## the reaction Cu(CH3)* → Cu* + CH3* on Cu(111)
harmonic transition-state theory on r2SCAN+rVV10//rev-vdW-DF2 results
remark: the same calculation in rev-vdW-DF2 missed its lab check on barriers
log10 of the forward rate constant in s⁻¹ (200 °C): 7.0
log10 of the forward rate constant in s⁻¹ (300 °C): 7.9
log10 of the forward rate constant in s⁻¹ (400 °C): 8.5
log10 of the backward rate constant in s⁻¹ (300 °C, per site at unit coverages): 9.6

## non-crystalline In–Ga–Zn oxide with [In]:[Ga]:[Zn] = 3:1:1, In atom (with a share of the trapped electrons; neighbours O at 2.08, 2.11 and 2.14 Å; nearest metal In at 2.76 Å; 1.56 Å from the defect) at an O vacancy holding one H (charge -1; as H on metal; the missing O was bonded to 2 In and 1 Zn; nearest metals In at 1.6 Å, In at 2.1 Å, In at 2.2 Å, Zn at 2.6 Å and Zn at 3.1 Å)
LAK on r2SCAN geometries results
remark: such values missed their lab check, which had only other elements; a learned potential made the glass; it may ionize in a larger cell; metals trap two of the electrons, and in HSE06 such forms are almost never as stable as charge +1
quadrupole coupling C_Q of ¹¹⁵In: 285 MHz
field-gradient asymmetry η: 0.79

## Mg₃Ni₂Ga (space group Fd3̄m, no. 227), r²SCAN geometry
hybrid DFT (HSE06) results
mean Fermi velocity: 7.70 ×10⁵ m/s

## SrSnO₃ (perovskite), SG Pnma, σ_ij = 0, pseudocubic a ≤ b ≤ c
PBEsol on r2SCAN+rVV10 geometries results
remark: this method missed its lab check
optical permittivity along a: 4.43
optical permittivity along b: 4.45
optical permittivity along c: 4.45

## an isolated pair of neutral Cd and Xe atoms, lowest electronic state found
scalar-relativistic r2SCAN results
highest occupied orbital energy (1.4 Å apart): -3.50 eV
highest occupied orbital energy (1.5 Å apart): -3.54 eV
highest occupied orbital energy (1.6 Å apart): -3.58 eV
highest occupied orbital energy (1.8 Å apart): -3.70 eV
highest occupied orbital energy (2 Å apart): -3.88 eV
highest occupied orbital energy (2.2 Å apart): -4.13 eV

## Heusler LuNi₂Sn (space group Fm3̄m, no. 225), r²SCAN geometry
r2SCAN with spin–orbit coupling + Boltzmann transport with a constant mean free path results
remark: the same calculation in r2SCAN missed its lab check
apparent carrier density from the size of the mean Hall coefficient at 295 K: 3.64 ×10²² cm⁻³
Hall mobility at 295 K per nm of mean free path: 1.31 cm²/(V s)

## Si + Ge system (two neutral atoms in free space), lowest electronic state found, unrestricted calculation
scalar-relativistic r2SCAN results
expectation value of S² (0.2 Å apart): 2.00
expectation value of S² (0.25 Å apart): 2.00
expectation value of S² (0.3 Å apart): 2.01
expectation value of S² (0.35 Å apart): 2.01
expectation value of S² (0.4 Å apart): 2.00
expectation value of S² (0.45 Å apart): 0.00

## Ni(CH₃NC(CH₃)NCH₂) on the Ni(111) surface
rev-vdW-DF2 results
remark: this method missed its lab check
formation energy (against Ni(s), CH4(g), NH3(g) and H2(g)): 4.53 eV

## gas-phase dissociation Si(NMe2)3(OiPr) → Si(NMe2)3 + OiPr
B2GP-PLYP-D3(BJ)//ωB97X-D3(BJ) results
remark: not checked against measurements
bond dissociation energy at 0 K: 5.29 eV

## Ti(NH₃)Cl₃* → TiCl₃* + NH₃* on N/Ti-terminated TiN(100)
r2SCAN+rVV10//rev-vdW-DF2 results
remark: the same calculation in rev-vdW-DF2 missed its lab check
activation barrier from the adsorbed reactant: 0.72 eV

## SiF₃(OSiH₃) + NH₃ reaction yielding SiF₃(NH₂) + SiH₃(OH) in water, in pure water, 1 M undissociated molecules, continuum solvation only
r2SCAN-D4/SMD//B3LYP-D4 results
remark: checked against only a few measurements
Gibbs energy of reaction at 25 °C: 34.7 kJ/mol

## (2×1)-reconstructed Si₀.₅Ge₀.₅(100) surface with each dimer atom capped by a single H, band of the rock of CH3 bonded to N (mixed with the antisymmetric deformation of CH3 bonded to N; the highest in wavenumber of 3 such; 3 modes per cell) at the reacting site after the step Si-H* + Hf(NMe2)4 → Si-Hf(NMe2)3* + HNMe2, 1.2 nm² supercell
r2SCAN+rVV10 results
remark: not checked against measurements; this method's intensities are noisy on Si and Ge, and weak ones by twofold or more; one random arrangement of the alloy; the product may have lower forms
infrared intensity (per cell, field normal to the surface): 11 km/mol

## baddeleyite (ZrO₂), V(Zr) center, charge -3, spin 1/2, about C1 symmetry, nucleus: Zr with 7 O at 1.96 to 2.32 Å, 4.68 Å from the atom with the most spin
r2SCAN on HSE06 geometries results
remark: this charge is never the stable one; the isotropic part is numerically unsure by about 3 MHz; the isotropic part lacks core polarization; in a test radical the isotropic part was over 25% off the all-electron value
isotropic ⁹¹Zr hyperfine coupling a: -1.84 MHz

## Li₂Ga (space group Cmcm, no. 63), r2SCAN cell and atomic positions, with b > a > c
r2SCAN with spin–orbit coupling results
ballistic conductance per area (across the (111) plane): 0.492 ×10¹⁵ S/m²

## the aqueous cleavage of the Si-O bond of SiF3-OSiH3 (a cluster model of SiO2) by NH3, 3 further explicit waters, etchant at 1 mol/L, associative path
r2SCAN-D4/SMD//B3LYP-D4 results
remark: this method missed its lab check
Gibbs energy of the reactant complex relative to the separated reactants (25 °C): 27.7 kJ/mol
Gibbs energy of the first intermediate relative to the separated reactants (adduct, 25 °C): 3.4 kJ/mol
Gibbs energy of the second transition state relative to the separated reactants (Si-N forms, 25 °C): 35.0 kJ/mol
Gibbs energy of the second intermediate relative to the separated reactants (adduct, 25 °C): -17.1 kJ/mol
Gibbs energy of the third transition state relative to the separated reactants (2 H transfers, 25 °C): 9.6 kJ/mol
Gibbs energy of the third intermediate relative to the separated reactants (adduct, 25 °C): 3.2 kJ/mol

## reaction cyclo[CCH2CHCHCHCHCHCH]* → CH2CCHCHCHCHCHCH* on Al-terminated θ-CuAl2(001)
harmonic transition-state theory on rev-vdW-DF2 results
remark: this method missed its lab check on barriers
log10 of the forward rate constant in s⁻¹ (200 °C): 0.5
log10 of the forward rate constant in s⁻¹ (300 °C): 2.7
log10 of the forward rate constant in s⁻¹ (400 °C): 4.3
log10 of the backward rate constant in s⁻¹ (300 °C): -4.3